Computed values

DFT-r2SCAN run on Ga2Cu2Zr in I4/mmm finished: spectral reflectance R(λ) at 450 nm = 39 %, spectral reflectance R(λ) at 550 nm = 48 %, spectral reflectance R(λ) at 633 nm = 50 %, spectral reflectance R(λ) at 650 nm = 50 %
DFT-r2SCAN run on Ga3Mg4 in P63/m finished: spectral reflectance R(λ) at 450 nm = 87 %, spectral reflectance R(λ) at 550 nm = 86 %, spectral reflectance R(λ) at 633 nm = 86 %, spectral reflectance R(λ) at 650 nm = 86 %
DFT-r2SCAN run on CuBa2SbO6 in I4/mmm finished: spectral reflectance R(λ) at 450 nm = 6 %, spectral reflectance R(λ) at 550 nm = 33 %, spectral reflectance R(λ) at 633 nm = 33 %, spectral reflectance R(λ) at 650 nm = 32 %
DFT-r2SCAN run on Pd6Sr2Si in R-3m finished: spectral reflectance R(λ) at 450 nm = 52 %, spectral reflectance R(λ) at 550 nm = 50 %, spectral reflectance R(λ) at 633 nm = 52 %, spectral reflectance R(λ) at 650 nm = 53 %
DFT-r2SCAN run on MgPd2Au8 in Immm finished: spectral reflectance R(λ) at 450 nm = 51 %, spectral reflectance R(λ) at 550 nm = 55 %, spectral reflectance R(λ) at 633 nm = 58 %, spectral reflectance R(λ) at 650 nm = 59 %
DFT-r2SCAN run on CuFeTi4 in P4/mmm finished: spectral reflectance R(λ) at 450 nm = 56 %, spectral reflectance R(λ) at 550 nm = 58 %, spectral reflectance R(λ) at 633 nm = 60 %, spectral reflectance R(λ) at 650 nm = 59 %
DFT-r2SCAN run on Ag3Cu2Sr in P6/mmm finished: spectral reflectance R(λ) at 450 nm = 57 %, spectral reflectance R(λ) at 550 nm = 73 %, spectral reflectance R(λ) at 633 nm = 81 %, spectral reflectance R(λ) at 650 nm = 82 %
DFT-r2SCAN run on AlNi6V in P4/mmm finished: spectral reflectance R(λ) at 450 nm = 66 %, spectral reflectance R(λ) at 550 nm = 70 %, spectral reflectance R(λ) at 633 nm = 69 %, spectral reflectance R(λ) at 650 nm = 71 %
DFT-r2SCAN run on SrAu6Al3 in P1 finished: spectral reflectance R(λ) at 450 nm = 61 %, spectral reflectance R(λ) at 550 nm = 65 %, spectral reflectance R(λ) at 633 nm = 66 %, spectral reflectance R(λ) at 650 nm = 66 %
DFT-r2SCAN run on AlCuZr in Imm2 finished: spectral reflectance R(λ) at 450 nm = 42 %, spectral reflectance R(λ) at 550 nm = 47 %, spectral reflectance R(λ) at 633 nm = 48 %, spectral reflectance R(λ) at 650 nm = 49 %
DFT-r2SCAN run on MoVNb in Imma finished: spectral reflectance R(λ) at 450 nm = 61 %, spectral reflectance R(λ) at 550 nm = 63 %, spectral reflectance R(λ) at 633 nm = 62 %, spectral reflectance R(λ) at 650 nm = 62 %
DFT-r2SCAN run on SnSc4N2S in P-6m2 finished: spectral reflectance R(λ) at 450 nm = 38 %, spectral reflectance R(λ) at 550 nm = 47 %, spectral reflectance R(λ) at 633 nm = 47 %, spectral reflectance R(λ) at 650 nm = 48 %
DFT-r2SCAN run on Ga3Mg2Ba in Cmcm finished: spectral reflectance R(λ) at 450 nm = 63 %, spectral reflectance R(λ) at 550 nm = 61 %, spectral reflectance R(λ) at 633 nm = 59 %, spectral reflectance R(λ) at 650 nm = 59 %
DFT-r2SCAN run on In2Au6Cu in P42/mnm finished: spectral reflectance R(λ) at 450 nm = 65 %, spectral reflectance R(λ) at 550 nm = 74 %, spectral reflectance R(λ) at 633 nm = 78 %, spectral reflectance R(λ) at 650 nm = 78 %
DFT-r2SCAN run on RuO2 in Pbcn finished: spectral reflectance R(λ) at 450 nm = 25 %, spectral reflectance R(λ) at 550 nm = 31 %, spectral reflectance R(λ) at 633 nm = 51 %, spectral reflectance R(λ) at 650 nm = 54 %
DFT-r2SCAN run on Pt6Cu5Au in Immm finished: spectral reflectance R(λ) at 450 nm = 56 %, spectral reflectance R(λ) at 550 nm = 63 %, spectral reflectance R(λ) at 633 nm = 68 %, spectral reflectance R(λ) at 650 nm = 69 %
DFT-r2SCAN run on Hg3Ca5 in I4/mcm finished: spectral reflectance R(λ) at 450 nm = 73 %, spectral reflectance R(λ) at 550 nm = 72 %, spectral reflectance R(λ) at 633 nm = 71 %, spectral reflectance R(λ) at 650 nm = 70 %
r²SCAN+U run on TlNiO3 in Pnma finished: spectral reflectance R(λ) at 450 nm = 23 %, spectral reflectance R(λ) at 550 nm = 23 %, spectral reflectance R(λ) at 633 nm = 24 %, spectral reflectance R(λ) at 650 nm = 25 %
DFT-r2SCAN run on Pd6Mg5Ca in P2/m finished: spectral reflectance R(λ) at 450 nm = 57 %, spectral reflectance R(λ) at 550 nm = 63 %, spectral reflectance R(λ) at 633 nm = 65 %, spectral reflectance R(λ) at 650 nm = 66 %
DFT-r2SCAN run on Heusler MnPd2Ge finished: spectral reflectance R(λ) at 450 nm = 36 %, spectral reflectance R(λ) at 550 nm = 40 %, spectral reflectance R(λ) at 633 nm = 49 %, spectral reflectance R(λ) at 650 nm = 50 %
DFT-r2SCAN run on AlAu6Sr2 in Fm-3m finished: spectral reflectance R(λ) at 450 nm = 72 %, spectral reflectance R(λ) at 550 nm = 67 %, spectral reflectance R(λ) at 633 nm = 66 %, spectral reflectance R(λ) at 650 nm = 66 %
DFT-r2SCAN run on PtPd6Ti2 in C2/m finished: spectral reflectance R(λ) at 450 nm = 68 %, spectral reflectance R(λ) at 550 nm = 66 %, spectral reflectance R(λ) at 633 nm = 60 %, spectral reflectance R(λ) at 650 nm = 60 %
DFT-r2SCAN run on FeZr3 in C2/m finished: spectral reflectance R(λ) at 450 nm = 55 %, spectral reflectance R(λ) at 550 nm = 57 %, spectral reflectance R(λ) at 633 nm = 58 %, spectral reflectance R(λ) at 650 nm = 59 %
DFT-r2SCAN run on ZnRu3Y3 in Cmcm finished: spectral reflectance R(λ) at 450 nm = 53 %, spectral reflectance R(λ) at 550 nm = 56 %, spectral reflectance R(λ) at 633 nm = 58 %, spectral reflectance R(λ) at 650 nm = 58 %